* reaction SiCl3(NH2)⁺(g) → SiCl2(NH2)(g) + Cl⁺(g): ωB97M-V//ωB97X-D3(BJ) (remark: not checked against measurements) ΔE_diss(0 K) 7.79 eV
* initially bare Ge(100), with buckled dimers (p(2×2)), after adsorbing 3.1 Cl per nm², 1.28 nm² cell: r²SCAN+rVV10 avg. Bader partial charge prior to modification, surface Ge binding 1 added Cl 0.07 e, mean net atomic charge (Bader) after modification, surface Ge with 1 added Cl neighbors 0.49 e, mean d(Ge–Ge) of intact back bonds, pre-modification, surface Ge receiving 1 added Cl 2.500 angstrom, mean interatomic distance along intact Ge–Ge back bonds in the modified surface, for surface Ge binding 1 added Cl 2.479 angstrom
* clean RuAl(110) surface, Si atom (in SiH; bonded to H, and to 2 Ru of the surface) of reacted SiH3 (split into SiH (on Ru) and 2 × H (on Ru)), adsorbate coverage of 1.00 per nm²: r²SCAN ΔSCF on r²SCAN+rVV10 geometries (remark: not checked against measurements; other products may be lower) ΔBE(Si 2p3/2) vs. Si bonded to 4 H in gas-phase SiH4, after adding the work function Φ of the adsorbate-free surface -3.16 eV, initial-state Si 2p3/2 CLS vs Si bonded to 4 H in SiH4(g), after adding Φ of the adsorbate-free surface 0.91 eV, relaxation contribution to the Si 2p3/2 chemical shift relative to Si bonded to 4 H in the free SiH4 molecule, after addition of the adsorbate-free substrate's work function -4.07 eV
* gaseous In(OiPr)2, name: diisopropoxoindium: B2GP-PLYP-D3(BJ)//ωB97X-D3(BJ) (remark: not checked against measurements) first vertical ionization energy 7.61 eV, EA (vertical) 1.86 eV, adiabatic electron affinity 2.61 eV, anion vertical detachment energy 3.05 eV
* clean Ru(0001), hexanethiol adsorbed, in-plane cell area 1.01 nm²: transition-state theory on r²SCAN+rVV10 E_a(molecular desorption, 250 °C) in the Arrhenius rate law 2.29 eV, log10 of the prefactor of molecular desorption in s⁻¹ at 250 °C 18.7, log10 of the molecular desorption rate constant in s⁻¹ at 150 °C -8.6, log10 of the molecular desorption rate constant in s⁻¹ at 250 °C -3.4, log10 of the molecular desorption rate constant in s⁻¹ at 350 °C 0.1, log10 of the molecular desorption rate constant in s⁻¹ at 450 °C 2.7
* bare W(110), triethylaluminium adsorbed on a full inhibitor layer of (dimethylamino)trimethylsilane (bound by SiMe3(NMe2) → SiC5H14N* + ½ H2; 2.0 per nm²), 1.48 nm² cell: transition-state theory on optB88-vdW//r²SCAN+rVV10 (remark: not checked against measurements; with estimated vibrations) E_a(molecular desorption, 250 °C) in the Arrhenius rate law 0.65 eV, log10 of the molecular desorption rate constant in s⁻¹ at 150 °C 9.7, log10 of the molecular desorption rate constant in s⁻¹ at 250 °C 11.2, log10 of the molecular desorption rate constant in s⁻¹ at 350 °C 12.2
* SiH2F/Mo(110): rev-vdW-DF2 shortest Si–Mo bond length between adsorbate and surface 2.49 angstrom, shortest H–Mo bond length between adsorbate and surface 1.86 angstrom, length of the F–Si bond in the adsorbed state 1.61 angstrom, length of the Si–H bond in the adsorbed state 1.75 angstrom
* B2 nickel monoaluminide, Be-on-Ni substitution: PBEsol (remark: not checked against measurements) relaxation volume ΔV_rel -0.1 Å^3, dE_f/dε for biaxial strain in the (001) plane, tension positive 1 meV/%, formation energy change per unit tensile strain under [100] uniaxial stress 0 meV/%
* substrate-free Hf0.5Zr0.5O2 film with a thickness of 10 cation layers, cut parallel to the (101) plane of the polar Pca21 crystal, P_s along c, interleaved Hf and Zr atomic layers, nothing adsorbed: r²SCAN+rVV10 (remark: not checked against measurements; the k-mesh can miss a band edge) ionisation energy E_I on the P+ side 3.94 eV, ionization potential of the negatively polarized surface 6.71 eV, P+ surface electron affinity 1.83 eV, electron affinity χ of the negatively poled surface 4.59 eV, theoretical band-gap energy (counting any surface states) 2.11 eV
* electron-impact fragmentation of InBr3 gas into the cation InBr2⁺ and the atomic anion Br⁻: r²SCAN-D4//ωB97X-D3(BJ) (remark: not checked against measurements) thermodynamic threshold (T = 0 K) 7.72 eV
* OSG network (SiCOH) of composition Si30C10O55H30 with a third as many CH3 groups as silicon atoms, one HCl molecule, lowest-energy site in one cell, centered 2.93 Å from the nearest atom of the pristine glass, shortest contact H–O 1.93 Å: rev-vdW-DF2 on r²SCAN+rVV10 geometries (remark: not checked against measurements; the glass is a bond-switching model) dissolution energy (referenced to the free gas, negative if favorable) -0.44 eV
* amorphous Ga-Zn oxide (Ga:Zn = 1:1), O atom (neighbours Ga at 1.80 Å (which has 3 O), Zn at 1.87 Å (4 O), Zn at 1.94 Å (4 O); 1.63 Å from the defect) at an O vacancy (charge +1; the missing O was bonded to 1 Ga and 2 Zn; nearest metals Ga at 1.5 Å, Zn at 2.1 Å, Zn at 2.2 Å, Ga at 2.9 Å and Ga at 3.2 Å): HSE06 on r²SCAN geometries (remark: a learned potential made the glass; this form is never the stable one in HSE06) atomic s spin population ρ_s in the PAW sphere 0.007 electrons, on-site p spin magnetisation within the PAW radius 0.059 electrons